Crystal  Space group  Theory  Result
CsRbSiSeS2  C2/m  r2SCAN+rVV10  hole eff. mass (b direction) 1.0 m0; hole mass m$_{h}$ at 18 degrees from [101] 2.1 m0; hole mass m$_{h}$ at 4 degrees from [10$\bar{1}$] 4.2 m0
monoclinic C$_{12}$H$_{22}$ClNO$_{4}$  P2$_{1}$  r2SCAN+rVV10  hole eff. mass (b direction) 13 m0; hole effective mass at 3 degrees from the crystallographic a direction 15 m0; hole effective mass m$_{h}$* at 3° from the (001) normal 48 m0
Tl2Ba(CO3)2  R-3m  r2SCAN  ab-plane hole mass 2.9 m0; hole effective mass along the c axis 20 m0
trigonal SrCmIO$_{6}$  P$\bar{3}$1c  r2SCAN  ab-plane hole mass 8.4 m0
trigonal Nb$_{3}$SeI$_{3}$Cl$_{4}$  P3m1  r2SCAN+rVV10  ab-plane hole mass 7.0 m0; hole effective mass along the c axis 13 m0
tetragonal AmAl$_{2}$Te$_{4}$  P4/nbm  r2SCAN+rVV10  ab-plane hole mass 3.0 m0; hole effective mass along the c axis 6.4 m0
C9H14O3  P-1  r2SCAN+rVV10  hole mass m$_{h}$ at 3 degrees from [011] 21 m0
AgCuIn2S4  I-4  r2SCAN  ab-plane hole mass 1.2 m0; hole effective mass along the c axis 0.86 m0
Cr(BF4)2  C2/c  r2SCAN+U  hole mass m$_{h}$ at 13 degrees from [10$\bar{1}$] 8.9 m0; hole mass m$_{h}$ at 12 degrees from [101] 25 m0; hole eff. mass (b direction) 37 m0
triclinic AuLiF$_{5}$  P$\bar{1}$  r2SCAN  effective hole mass along a direction 4 degrees from the crystallographic b axis 3.9 m0
orthorhombic NpDy$_{2}$N$_{4}$  Pbam  r2SCAN  effective hole mass parallel to a 4.5 m0; hole eff. mass (b direction) 4.5 m0
monoclinic Ba$_{2}$Te$_{2}$O$_{5}$  Pm  r2SCAN  effective hole mass parallel to a 0.47 m0; effective mass of holes along c* 3.5 m0; hole eff. mass (b direction) 4.3 m0
tetragonal MgAg$_{2}$Br$_{4}$  I$\bar{4}$2m  r2SCAN+rVV10  ab-plane hole mass 2.0 m0; hole effective mass along the c axis 2.7 m0
trigonal NiZn$_{2}$Tl$_{3}$F$_{9}$  P$\bar{3}$m1  r2SCAN+U  ab-plane hole mass 1.9 m0; hole effective mass along the c axis 2.0 m0
triclinic C$_{24}$H$_{38}$N$_{2}$O$_{4}$  P$\bar{1}$  r2SCAN+rVV10  hole effective mass at 8 degrees from the crystallographic a direction 5.2 m0; valence-band hole effective mass at an angle of 13° to c 38 m0
orthorhombic YCmS$_{3}$  Cmcm  r2SCAN  hole effective mass along the c axis 0.37 m0; hole eff. mass (b direction) 1.6 m0; effective hole mass parallel to a 1.7 m0
orthorhombic BiCu$_{3}$O$_{8}$Se$_{2}$Cl  Pmmn  r2SCAN+rVV10  hole eff. mass (b direction) 1.1 m0; effective hole mass parallel to a 3.2 m0; hole effective mass along the c axis 12 m0
HgO  P3221  r2SCAN+rVV10  ab-plane hole mass 2.1 m0; hole effective mass along the c axis 1.5 m0
orthorhombic UTl$_{2}$Se$_{2}$S$_{2}$  Immm  r2SCAN+rVV10  effective hole mass parallel to a 0.64 m0; hole effective mass along the c axis 0.82 m0; hole eff. mass (b direction) 3.2 m0
monoclinic ZrSrBr$_{6}$  C2/m  r2SCAN+rVV10  hole eff. mass (b direction) 3.2 m0; hole effective mass along the c axis 3.3 m0; m$_{h}$* (⊥ bc plane) 6.5 m0
C4H5NO3  P212121  r2SCAN+rVV10  effective hole mass parallel to a 12 m0; hole eff. mass (b direction) 28 m0; hole effective mass along the c axis 32 m0
monoclinic Ac$_{2}$PbBr$_{8}$  C2/m  r2SCAN+rVV10  hole eff. mass (b direction) 1.9 m0; valence-band hole effective mass at an angle of 31° to c 7.3 m0; hole mass m$_{h}$ at 12 degrees from [10$\bar{1}$] 23 m0
tetragonal Ti$_{2}$CaBaN$_{4}$  P4mm  r2SCAN  ab-plane hole mass 0.73 m0; hole effective mass along the c axis 6.1 m0
orthorhombic Pb$_{8}$O$_{14}$B$_{4}$  Aea2  r2SCAN  effective hole mass parallel to a 3.3 m0; hole eff. mass (b direction) 4.0 m0; hole effective mass along the c axis 4.5 m0
trigonal RhLiCs$_{2}$H$_{6}$  P$\bar{3}$m1  r2SCAN  ab-plane hole mass 26 m0
rhombohedral InYTeS  R3m  r2SCAN+rVV10  ab-plane hole mass 0.47 m0; hole effective mass along the c axis 0.17 m0
TlMnInBr6  P-31c  r2SCAN+U+rVV10  ab-plane hole mass 1.7 m0; hole effective mass along the c axis 0.94 m0
BaMn(PO4)ClF  P21/c  r2SCAN+U  valence-band hole effective mass at an angle of 4° to c 2.5 m0; hole eff. mass (b direction) 2.9 m0; hole eff. mass (4° from bc-plane normal) 13 m0
FeAm3O6  Cmc21  r2SCAN+U  effective hole mass parallel to a 1.6 m0; hole eff. mass (b direction) 3.8 m0; hole effective mass along the c axis 4.3 m0
orthorhombic YNdS$_{3}$  Pnma  r2SCAN  effective hole mass parallel to a 0.79 m0; hole eff. mass (b direction) 1.0 m0; hole effective mass along the c axis 1.2 m0
orthorhombic CdAg$_{2}$GeS$_{4}$  Pna2$_{1}$  r2SCAN  effective hole mass parallel to a 1.1 m0; hole eff. mass (b direction) 1.6 m0; hole effective mass along the c axis 2.0 m0
tetragonal NpBa$_{2}$O$_{4}$  I4/mmm  r2SCAN  ab-plane hole mass 1.9 m0